First-principles data

formula  system  theory  remark  stable defect charge at EF − EV = 0, with EV that of Si0.75Ge0.25 [e]  charge state with the lowest formation energy for EF at the CBM of Si0.75Ge0.25 [e]
V_Si close to the interface of Si grown pseudomorphically on Si0.75Ge0.25(001)  2.0 Å into the Si from interface 1, at a site bonded to 4 Si  HISS  one site in one model; shallow levels aren't counted; a nearby site is lower; a lower state of another sort isn't counted  1  -2